Relaxed structures from a DFT study of these cases:
- a 2-atom In cluster on Ag(111)
- a single In adatom on Ag(111)
- a 3-atom In cluster on Ag(111)
- a 4-atom In cluster on Ag(111)
- a 5-atom In cluster on Ag(111)
- a 6-atom In cluster on Ag(111)

They can include metastable forms and reference structures, such as a clean host or a free molecule. Learned potentials proposed many of the starting structures, and made any amorphous part.

A slab (Ag64In5), relaxed in RPBE with the first 32 atoms held:
69
Lattice="11.9102 0 0 5.9551 10.3145 0 0 0 26.4407" pbc="T T F"
Ag 1.488 0.859 2.066
Ag 4.466 0.859 2.066
Ag 7.444 0.859 2.066
Ag 10.421 0.859 2.066
Ag 2.978 3.438 2.066
Ag 5.955 3.438 2.066
Ag 8.933 3.438 2.066
Ag 11.911 3.438 2.066
Ag 4.466 6.017 2.066
Ag 7.444 6.017 2.066
Ag 10.421 6.017 2.066
Ag 13.399 6.017 2.066
Ag 5.955 8.595 2.066
Ag 8.933 8.595 2.066
Ag 11.911 8.595 2.066
Ag 14.887 8.595 2.066
Ag 2.978 1.719 4.497
Ag 5.955 1.719 4.497
Ag 8.933 1.719 4.497
Ag 11.911 1.719 4.497
Ag 4.466 4.298 4.497
Ag 7.444 4.298 4.497
Ag 10.421 4.298 4.497
Ag 13.399 4.298 4.497
Ag 5.955 6.877 4.497
Ag 8.933 6.877 4.497
Ag 11.911 6.877 4.497
Ag 14.887 6.877 4.497
Ag 7.444 9.455 4.497
Ag 10.421 9.455 4.497
Ag 13.399 9.455 4.497
Ag 16.377 9.455 4.497
Ag 2.976 0.002 6.884
Ag 5.949 0.001 6.899
Ag 8.932 -0.001 6.887
Ag 11.902 0.002 6.882
Ag 1.504 2.587 6.857
Ag 4.467 2.575 6.894
Ag 7.45 2.582 6.901
Ag 10.42 2.57 6.882
Ag 8.938 5.15 6.901
Ag 5.956 5.158 6.9
Ag 11.911 5.155 6.884
Ag 14.885 5.159 6.894
Ag 4.472 7.74 6.901
Ag 7.44 7.744 6.901
Ag 10.411 7.73 6.913
Ag 13.397 7.73 6.899
Ag 10.364 0.826 9.34
Ag 1.481 0.89 9.256
Ag 4.494 0.855 9.347
Ag 7.432 0.856 9.318
Ag 5.976 3.443 9.315
Ag 11.932 3.416 9.257
Ag 3.045 3.477 9.334
Ag 4.481 6.032 9.316
Ag 7.455 6.023 9.303
Ag 10.432 6.007 9.337
Ag 13.409 6.042 9.347
Ag 8.929 8.61 9.338
Ag 11.906 8.593 9.307
Ag 14.879 8.586 9.317
Ag 8.921 3.439 9.351
Ag 5.95 8.583 9.352
In 2.97 1.594 11.736
In 10.454 2.714 11.743
In 13.284 4.356 11.736
In 6.098 10.269 11.743
In 12.671 2.161 14.141

A slab (Ag64In5), relaxed in PBEsol with the first 32 atoms held:
69
Lattice="11.467 0 0 5.7335 9.9307 0 0 0 25.4569" pbc="T T F"
Ag 1.433 0.827 1.989
Ag 4.3 0.827 1.989
Ag 7.167 0.827 1.989
Ag 10.034 0.827 1.989
Ag 2.867 3.31 1.989
Ag 5.734 3.31 1.989
Ag 8.601 3.31 1.989
Ag 11.467 3.31 1.989
Ag 4.3 5.793 1.989
Ag 7.167 5.793 1.989
Ag 10.034 5.793 1.989
Ag 12.901 5.793 1.989
Ag 5.734 8.275 1.989
Ag 8.601 8.275 1.989
Ag 11.467 8.275 1.989
Ag 14.333 8.275 1.989
Ag 2.867 1.655 4.33
Ag 5.734 1.655 4.33
Ag 8.601 1.655 4.33
Ag 11.467 1.655 4.33
Ag 4.3 4.138 4.33
Ag 7.167 4.138 4.33
Ag 10.034 4.138 4.33
Ag 12.901 4.138 4.33
Ag 5.734 6.621 4.33
Ag 8.601 6.621 4.33
Ag 11.467 6.621 4.33
Ag 14.333 6.621 4.33
Ag 7.167 9.103 4.33
Ag 10.034 9.103 4.33
Ag 12.9 9.103 4.33
Ag 15.767 9.103 4.33
Ag 1.451 2.494 6.599
Ag 4.307 2.48 6.639
Ag 10.027 2.476 6.626
Ag 8.604 4.962 6.649
Ag 11.466 4.971 6.628
Ag 14.333 4.973 6.639
Ag 12.899 7.449 6.646
Ag 7.166 7.454 6.649
Ag 8.606 9.928 6.628
Ag 11.468 9.93 6.646
Ag 14.328 9.926 6.634
Ag 17.192 9.928 6.625
Ag 7.168 2.483 6.651
Ag 5.734 4.966 6.655
Ag 4.301 7.449 6.652
Ag 10.025 7.444 6.665
Ag 1.431 0.854 8.879
Ag 11.488 3.294 8.884
Ag 4.339 0.821 8.982
Ag 7.159 0.826 8.98
Ag 9.977 0.793 8.965
Ag 5.757 3.319 8.982
Ag 8.581 3.32 8.987
Ag 2.937 3.351 8.963
Ag 4.314 5.807 8.979
Ag 7.176 5.803 8.964
Ag 10.042 5.787 8.996
Ag 12.909 5.831 8.98
Ag 5.729 8.253 8.988
Ag 8.598 8.29 8.998
Ag 11.462 8.277 8.968
Ag 14.324 8.266 8.985
In 2.869 1.532 11.249
In 10.056 2.609 11.258
In 12.793 4.212 11.251
In 5.873 9.873 11.257
In 12.2 2.084 13.471

A slab (Ag64In6), relaxed in r2SCAN+rVV10 with the first 32 atoms held:
70
Lattice="11.5315 0 0 5.7657 9.9866 0 0 0 25.6" pbc="T T F"
Ag 1.441 0.832 2
Ag 4.324 0.832 2
Ag 7.207 0.832 2
Ag 10.09 0.832 2
Ag 2.883 3.329 2
Ag 5.766 3.329 2
Ag 8.649 3.329 2
Ag 11.532 3.329 2
Ag 4.324 5.826 2
Ag 7.207 5.826 2
Ag 10.09 5.826 2
Ag 12.973 5.826 2
Ag 5.766 8.322 2
Ag 8.649 8.322 2
Ag 11.532 8.322 2
Ag 14.414 8.322 2
Ag 2.883 1.664 4.354
Ag 5.766 1.664 4.354
Ag 8.649 1.664 4.354
Ag 11.532 1.664 4.354
Ag 4.324 4.161 4.354
Ag 7.207 4.161 4.354
Ag 10.09 4.161 4.354
Ag 12.973 4.161 4.354
Ag 5.766 6.658 4.354
Ag 8.649 6.658 4.354
Ag 11.532 6.658 4.354
Ag 14.414 6.658 4.354
Ag 7.207 9.154 4.354
Ag 10.09 9.154 4.354
Ag 12.973 9.154 4.354
Ag 15.856 9.154 4.354
Ag 2.886 0.009 6.676
Ag 5.76 0.003 6.705
Ag 8.655 0.003 6.704
Ag 11.528 0.008 6.676
Ag 1.441 2.496 6.678
Ag 4.318 2.489 6.676
Ag 7.207 2.492 6.66
Ag 10.096 2.49 6.676
Ag 5.761 4.991 6.679
Ag 8.652 4.991 6.679
Ag 11.54 4.991 6.676
Ag 14.405 4.991 6.675
Ag 7.207 7.493 6.68
Ag 10.093 7.492 6.662
Ag 12.972 7.483 6.705
Ag 15.852 7.491 6.66
Ag 7.207 0.82 9.047
Ag 1.441 0.861 9.027
Ag 2.857 3.314 9.025
Ag 5.76 3.279 8.994
Ag 8.652 3.279 8.992
Ag 11.556 3.314 9.027
Ag 4.278 5.845 8.994
Ag 7.206 5.824 9.002
Ag 10.136 5.843 8.995
Ag 14.405 8.327 9.048
Ag 5.725 8.351 8.992
Ag 8.687 8.353 8.994
Ag 4.314 0.839 9.075
Ag 10.101 0.838 9.076
Ag 12.973 5.813 9.075
Ag 11.539 8.326 9.052
In 7.205 3.947 11.395
In 4.16 4.065 11.355
In 10.246 4.059 11.358
In 5.579 6.765 11.393
In 8.843 6.77 11.387
In 7.199 9.342 11.358

A slab (Ag64In6), relaxed in r2SCAN+rVV10 with the first 32 atoms held:
70
Lattice="11.5315 0 0 5.7657 9.9866 0 0 0 25.6" pbc="T T F"
Ag 1.441 0.832 2
Ag 4.324 0.832 2
Ag 7.207 0.832 2
Ag 10.09 0.832 2
Ag 2.883 3.329 2
Ag 5.766 3.329 2
Ag 8.649 3.329 2
Ag 11.532 3.329 2
Ag 4.324 5.826 2
Ag 7.207 5.826 2
Ag 10.09 5.826 2
Ag 12.973 5.826 2
Ag 5.766 8.322 2
Ag 8.649 8.322 2
Ag 11.532 8.322 2
Ag 14.414 8.322 2
Ag 2.883 1.664 4.354
Ag 5.766 1.664 4.354
Ag 8.649 1.664 4.354
Ag 11.532 1.664 4.354
Ag 4.324 4.161 4.354
Ag 7.207 4.161 4.354
Ag 10.09 4.161 4.354
Ag 12.973 4.161 4.354
Ag 5.766 6.658 4.354
Ag 8.649 6.658 4.354
Ag 11.532 6.658 4.354
Ag 14.414 6.658 4.354
Ag 7.207 9.154 4.354
Ag 10.09 9.154 4.354
Ag 12.973 9.154 4.354
Ag 15.856 9.154 4.354
Ag 2.898 0.005 6.634
Ag 5.775 0.001 6.688
Ag 8.655 0.004 6.686
Ag 11.523 0.001 6.662
Ag 1.448 2.506 6.671
Ag 4.332 2.52 6.664
Ag 7.218 2.494 6.68
Ag 10.099 2.503 6.696
Ag 5.771 5.007 6.696
Ag 8.649 5.003 6.706
Ag 11.534 4.997 6.712
Ag 14.421 5.011 6.68
Ag 7.201 7.486 6.677
Ag 10.105 7.494 6.674
Ag 12.974 7.493 6.702
Ag 15.853 7.492 6.692
Ag 1.453 0.811 8.946
Ag 7.259 0.817 9.041
Ag 10.075 0.847 9.046
Ag 4.325 0.886 8.971
Ag 5.838 3.34 9.007
Ag 8.685 3.343 9.05
Ag 2.864 3.371 9.006
Ag 12.978 5.841 9.05
Ag 5.738 8.322 9.034
Ag 8.663 8.328 8.958
Ag 11.547 3.324 9.067
Ag 7.217 5.826 9.09
Ag 10.105 5.84 9.061
Ag 4.328 5.855 9.075
Ag 11.555 8.331 9.074
Ag 14.415 8.325 9.055
In 11.488 0.222 11.412
In 5.981 1.554 11.437
In 2.561 1.747 11.421
In 4.416 4.177 11.369
In 7.291 7.593 11.409
In 9.956 9.085 11.404

A slab (Ag64In6), relaxed in r2SCAN+rVV10 with the first 32 atoms held:
70
Lattice="11.5315 0 0 5.7657 9.9866 0 0 0 25.6" pbc="T T F"
Ag 1.441 0.832 2
Ag 4.324 0.832 2
Ag 7.207 0.832 2
Ag 10.09 0.832 2
Ag 2.883 3.329 2
Ag 5.766 3.329 2
Ag 8.649 3.329 2
Ag 11.532 3.329 2
Ag 4.324 5.826 2
Ag 7.207 5.826 2
Ag 10.09 5.826 2
Ag 12.973 5.826 2
Ag 5.766 8.322 2
Ag 8.649 8.322 2
Ag 11.532 8.322 2
Ag 14.414 8.322 2
Ag 2.883 1.664 4.354
Ag 5.766 1.664 4.354
Ag 8.649 1.664 4.354
Ag 11.532 1.664 4.354
Ag 4.324 4.161 4.354
Ag 7.207 4.161 4.354
Ag 10.09 4.161 4.354
Ag 12.973 4.161 4.354
Ag 5.766 6.658 4.354
Ag 8.649 6.658 4.354
Ag 11.532 6.658 4.354
Ag 14.414 6.658 4.354
Ag 7.207 9.154 4.354
Ag 10.09 9.154 4.354
Ag 12.973 9.154 4.354
Ag 15.856 9.154 4.354
Ag 10.078 2.512 6.649
Ag 11.513 4.996 6.649
Ag 5.76 0.004 6.697
Ag 1.44 2.496 6.681
Ag 4.323 2.498 6.689
Ag 7.2 2.494 6.689
Ag 2.895 4.986 6.663
Ag 5.765 4.993 6.698
Ag 8.642 4.997 6.685
Ag 7.206 7.489 6.697
Ag 10.088 7.497 6.689
Ag 12.972 7.506 6.673
Ag 15.849 7.493 6.702
Ag 5.778 9.979 6.663
Ag 8.645 9.985 6.69
Ag 14.402 9.98 6.673
Ag 10.09 0.846 8.915
Ag 12.965 5.825 8.917
Ag 1.468 0.824 9.049
Ag 4.324 0.828 9.04
Ag 2.902 3.305 9.046
Ag 11.505 3.346 8.992
Ag 8.589 3.354 9.037
Ag 10.038 5.862 9.04
Ag 7.175 0.829 9.059
Ag 5.749 3.33 9.062
Ag 4.339 5.827 9.063
Ag 7.185 5.836 9.05
Ag 5.771 8.301 9.057
Ag 8.638 8.331 9.061
Ag 11.519 8.349 9.065
Ag 14.411 8.328 9.082
In 8.735 1.517 11.371
In 14.351 5.111 11.373
In 11.693 6.64 11.374
In 17.137 9.939 11.371
In 12.804 2.569 11.468
In 10.09 4.149 11.461

A slab (Ag64In6), relaxed in r2SCAN+rVV10 with the first 32 atoms held:
70
Lattice="11.5315 0 0 5.7657 9.9866 0 0 0 25.6" pbc="T T F"
Ag 1.441 0.832 2
Ag 4.324 0.832 2
Ag 7.207 0.832 2
Ag 10.09 0.832 2
Ag 2.883 3.329 2
Ag 5.766 3.329 2
Ag 8.649 3.329 2
Ag 11.532 3.329 2
Ag 4.324 5.826 2
Ag 7.207 5.826 2
Ag 10.09 5.826 2
Ag 12.973 5.826 2
Ag 5.766 8.322 2
Ag 8.649 8.322 2
Ag 11.532 8.322 2
Ag 14.414 8.322 2
Ag 2.883 1.664 4.354
Ag 5.766 1.664 4.354
Ag 8.649 1.664 4.354
Ag 11.532 1.664 4.354
Ag 4.324 4.161 4.354
Ag 7.207 4.161 4.354
Ag 10.09 4.161 4.354
Ag 12.973 4.161 4.354
Ag 5.766 6.658 4.354
Ag 8.649 6.658 4.354
Ag 11.532 6.658 4.354
Ag 14.414 6.658 4.354
Ag 7.207 9.154 4.354
Ag 10.09 9.154 4.354
Ag 12.973 9.154 4.354
Ag 15.856 9.154 4.354
Ag 12.984 7.47 6.644
Ag 2.883 0.012 6.666
Ag 8.64 0.011 6.666
Ag 4.324 2.495 6.684
Ag 7.207 2.503 6.674
Ag 10.084 2.497 6.697
Ag 12.971 2.502 6.693
Ag 2.897 4.992 6.67
Ag 5.768 5 6.689
Ag 8.642 4.992 6.681
Ag 11.531 4.989 6.664
Ag 4.346 7.488 6.674
Ag 7.211 7.503 6.694
Ag 10.085 7.486 6.674
Ag 11.53 9.983 6.676
Ag 17.284 9.985 6.703
Ag 14.421 8.32 8.941
Ag 1.427 0.843 9.029
Ag 4.303 0.862 9.039
Ag 7.157 0.886 9.018
Ag 2.889 3.314 9.037
Ag 5.756 3.348 9.03
Ag 11.523 3.307 9.04
Ag 12.988 5.734 9.006
Ag 4.349 5.805 9.05
Ag 7.195 5.835 9.038
Ag 10.078 5.765 9.005
Ag 11.581 8.258 8.969
Ag 8.667 8.391 9.011
Ag 10.078 0.849 9.068
Ag 8.632 3.329 9.056
Ag 5.771 8.325 9.087
In 14.518 6.744 11.325
In 8.536 6.854 11.346
In 11.112 9.681 11.348
In 14.31 9.977 11.304
In 11.496 6.434 11.376
In 12.895 8.282 13.502

A slab (Ag64In6), relaxed in RPBE with the first 32 atoms held:
70
Lattice="11.9102 0 0 5.9551 10.3145 0 0 0 26.4407" pbc="T T F"
Ag 1.488 0.859 2.066
Ag 4.466 0.859 2.066
Ag 7.444 0.859 2.066
Ag 10.421 0.859 2.066
Ag 2.978 3.438 2.066
Ag 5.955 3.438 2.066
Ag 8.933 3.438 2.066
Ag 11.911 3.438 2.066
Ag 4.466 6.017 2.066
Ag 7.444 6.017 2.066
Ag 10.421 6.017 2.066
Ag 13.399 6.017 2.066
Ag 5.955 8.595 2.066
Ag 8.933 8.595 2.066
Ag 11.911 8.595 2.066
Ag 14.887 8.595 2.066
Ag 2.978 1.719 4.497
Ag 5.955 1.719 4.497
Ag 8.933 1.719 4.497
Ag 11.911 1.719 4.497
Ag 4.466 4.298 4.497
Ag 7.444 4.298 4.497
Ag 10.421 4.298 4.497
Ag 13.399 4.298 4.497
Ag 5.955 6.877 4.497
Ag 8.933 6.877 4.497
Ag 11.911 6.877 4.497
Ag 14.887 6.877 4.497
Ag 7.444 9.455 4.497
Ag 10.421 9.455 4.497
Ag 13.399 9.455 4.497
Ag 16.377 9.455 4.497
Ag 2.981 0.006 6.885
Ag 5.95 0.003 6.911
Ag 8.938 0.003 6.911
Ag 11.908 0.006 6.885
Ag 1.489 2.579 6.891
Ag 4.463 2.573 6.884
Ag 7.444 2.581 6.876
Ag 10.426 2.573 6.885
Ag 5.955 5.157 6.893
Ag 8.934 5.157 6.893
Ag 11.917 5.156 6.885
Ag 14.881 5.157 6.885
Ag 4.469 7.735 6.876
Ag 7.444 7.737 6.893
Ag 10.42 7.734 6.876
Ag 13.399 7.73 6.911
Ag 1.489 0.887 9.318
Ag 7.444 0.856 9.327
Ag 2.955 3.425 9.319
Ag 5.94 3.394 9.292
Ag 8.949 3.394 9.292
Ag 11.935 3.424 9.319
Ag 4.421 6.026 9.292
Ag 7.444 6.017 9.303
Ag 10.468 6.026 9.292
Ag 5.924 8.631 9.292
Ag 8.964 8.63 9.292
Ag 11.914 8.597 9.327
Ag 14.885 8.597 9.327
Ag 4.451 0.869 9.352
Ag 10.438 0.869 9.352
Ag 13.399 5.998 9.353
In 7.444 4.05 11.763
In 4.25 4.172 11.782
In 10.639 4.173 11.781
In 5.741 7.001 11.764
In 9.147 7 11.765
In 7.447 9.705 11.781

A slab (Ag64In6), relaxed in PBEsol with the first 32 atoms held:
70
Lattice="11.467 0 0 5.7335 9.9307 0 0 0 25.4569" pbc="T T F"
Ag 1.433 0.827 1.989
Ag 4.3 0.827 1.989
Ag 7.167 0.827 1.989
Ag 10.034 0.827 1.989
Ag 2.867 3.31 1.989
Ag 5.734 3.31 1.989
Ag 8.601 3.31 1.989
Ag 11.467 3.31 1.989
Ag 4.3 5.793 1.989
Ag 7.167 5.793 1.989
Ag 10.034 5.793 1.989
Ag 12.901 5.793 1.989
Ag 5.734 8.275 1.989
Ag 8.601 8.275 1.989
Ag 11.467 8.275 1.989
Ag 14.333 8.275 1.989
Ag 2.867 1.655 4.33
Ag 5.734 1.655 4.33
Ag 8.601 1.655 4.33
Ag 11.467 1.655 4.33
Ag 4.3 4.138 4.33
Ag 7.167 4.138 4.33
Ag 10.034 4.138 4.33
Ag 12.901 4.138 4.33
Ag 5.734 6.621 4.33
Ag 8.601 6.621 4.33
Ag 11.467 6.621 4.33
Ag 14.333 6.621 4.33
Ag 7.167 9.103 4.33
Ag 10.034 9.103 4.33
Ag 12.9 9.103 4.33
Ag 15.767 9.103 4.33
Ag 2.87 0.009 6.635
Ag 11.464 0.008 6.635
Ag 1.433 2.482 6.637
Ag 4.294 2.475 6.635
Ag 7.166 2.478 6.62
Ag 10.04 2.475 6.635
Ag 5.729 4.963 6.638
Ag 8.603 4.963 6.639
Ag 11.476 4.963 6.635
Ag 14.325 4.963 6.635
Ag 10.037 7.45 6.622
Ag 15.763 7.449 6.62
Ag 7.167 7.451 6.639
Ag 5.728 0.003 6.664
Ag 8.607 0.003 6.663
Ag 12.9 7.441 6.664
Ag 5.728 3.26 8.931
Ag 8.604 3.26 8.93
Ag 4.254 5.812 8.931
Ag 7.166 5.792 8.94
Ag 10.079 5.81 8.932
Ag 5.693 8.304 8.93
Ag 8.638 8.306 8.932
Ag 4.29 0.834 9.012
Ag 7.167 0.816 8.985
Ag 10.044 0.834 9.013
Ag 1.433 0.856 8.964
Ag 2.841 3.295 8.963
Ag 11.492 3.296 8.964
Ag 12.901 5.78 9.012
Ag 11.475 8.28 8.989
Ag 14.324 8.281 8.985
In 7.165 3.925 11.319
In 4.137 4.043 11.279
In 10.189 4.037 11.282
In 5.547 6.727 11.317
In 8.794 6.732 11.311
In 7.159 9.289 11.282

A slab (Ag64In6), relaxed in RPBE with the first 32 atoms held:
70
Lattice="11.9102 0 0 5.9551 10.3145 0 0 0 26.4407" pbc="T T F"
Ag 1.488 0.859 2.066
Ag 4.466 0.859 2.066
Ag 7.444 0.859 2.066
Ag 10.421 0.859 2.066
Ag 2.978 3.438 2.066
Ag 5.955 3.438 2.066
Ag 8.933 3.438 2.066
Ag 11.911 3.438 2.066
Ag 4.466 6.017 2.066
Ag 7.444 6.017 2.066
Ag 10.421 6.017 2.066
Ag 13.399 6.017 2.066
Ag 5.955 8.595 2.066
Ag 8.933 8.595 2.066
Ag 11.911 8.595 2.066
Ag 14.887 8.595 2.066
Ag 2.978 1.719 4.497
Ag 5.955 1.719 4.497
Ag 8.933 1.719 4.497
Ag 11.911 1.719 4.497
Ag 4.466 4.298 4.497
Ag 7.444 4.298 4.497
Ag 10.421 4.298 4.497
Ag 13.399 4.298 4.497
Ag 5.955 6.877 4.497
Ag 8.933 6.877 4.497
Ag 11.911 6.877 4.497
Ag 14.887 6.877 4.497
Ag 7.444 9.455 4.497
Ag 10.421 9.455 4.497
Ag 13.399 9.455 4.497
Ag 16.377 9.455 4.497
Ag 2.98 0.007 6.884
Ag 8.92 0.006 6.88
Ag 4.463 2.568 6.898
Ag 7.443 2.581 6.887
Ag 10.412 2.573 6.911
Ag 13.395 2.583 6.901
Ag 2.987 5.159 6.886
Ag 5.953 5.169 6.908
Ag 8.929 5.161 6.899
Ag 11.908 5.157 6.885
Ag 4.479 7.736 6.888
Ag 10.419 7.732 6.894
Ag 13.407 7.717 6.863
Ag 7.447 7.75 6.908
Ag 11.909 10.307 6.892
Ag 17.845 10.313 6.916
Ag 1.474 0.868 9.308
Ag 4.452 0.879 9.35
Ag 7.393 0.917 9.321
Ag 2.983 3.42 9.316
Ag 8.915 3.443 9.338
Ag 11.899 3.413 9.323
Ag 5.941 3.461 9.307
Ag 13.417 5.926 9.318
Ag 7.435 6.032 9.338
Ag 10.41 5.961 9.325
Ag 11.965 8.53 9.281
Ag 14.89 8.593 9.252
Ag 8.951 8.658 9.32
Ag 10.392 0.869 9.375
Ag 4.481 6.002 9.358
Ag 5.956 8.597 9.37
In 14.999 6.979 11.742
In 14.749 10.289 11.717
In 11.88 6.654 11.783
In 8.785 7.094 11.775
In 11.485 9.977 11.764
In 13.316 8.527 14.104

A slab (Ag64In6), relaxed in PBEsol with the first 32 atoms held:
70
Lattice="11.467 0 0 5.7335 9.9307 0 0 0 25.4569" pbc="T T F"
Ag 1.433 0.827 1.989
Ag 4.3 0.827 1.989
Ag 7.167 0.827 1.989
Ag 10.034 0.827 1.989
Ag 2.867 3.31 1.989
Ag 5.734 3.31 1.989
Ag 8.601 3.31 1.989
Ag 11.467 3.31 1.989
Ag 4.3 5.793 1.989
Ag 7.167 5.793 1.989
Ag 10.034 5.793 1.989
Ag 12.901 5.793 1.989
Ag 5.734 8.275 1.989
Ag 8.601 8.275 1.989
Ag 11.467 8.275 1.989
Ag 14.333 8.275 1.989
Ag 2.867 1.655 4.33
Ag 5.734 1.655 4.33
Ag 8.601 1.655 4.33
Ag 11.467 1.655 4.33
Ag 4.3 4.138 4.33
Ag 7.167 4.138 4.33
Ag 10.034 4.138 4.33
Ag 12.901 4.138 4.33
Ag 5.734 6.621 4.33
Ag 8.601 6.621 4.33
Ag 11.467 6.621 4.33
Ag 14.333 6.621 4.33
Ag 7.167 9.103 4.33
Ag 10.034 9.103 4.33
Ag 12.9 9.103 4.33
Ag 15.767 9.103 4.33
Ag 2.861 0.01 6.629
Ag 8.587 0.008 6.631
Ag 4.296 2.48 6.644
Ag 7.163 2.487 6.635
Ag 2.876 4.964 6.635
Ag 5.735 4.969 6.65
Ag 8.59 4.964 6.648
Ag 11.462 4.962 6.633
Ag 4.318 7.445 6.636
Ag 10.025 7.442 6.641
Ag 12.909 7.426 6.609
Ag 11.461 9.924 6.639
Ag 10.024 2.483 6.659
Ag 12.893 2.489 6.653
Ag 7.166 7.458 6.66
Ag 17.184 9.927 6.664
Ag 11.514 8.208 8.92
Ag 14.339 8.27 8.895
Ag 1.413 0.837 8.971
Ag 10.018 0.84 9.013
Ag 4.271 0.855 8.983
Ag 7.108 0.878 8.968
Ag 2.868 3.293 8.977
Ag 5.718 3.323 8.971
Ag 8.579 3.305 9
Ag 11.453 3.289 8.987
Ag 10.011 5.734 8.966
Ag 12.918 5.7 8.967
Ag 4.325 5.768 8.992
Ag 7.148 5.798 8.991
Ag 5.733 8.274 9.04
Ag 8.612 8.344 8.962
In 14.218 9.924 11.235
In 11.434 6.402 11.31
In 14.487 6.712 11.266
In 8.442 6.838 11.287
In 11.019 9.615 11.284
In 12.819 8.23 13.429
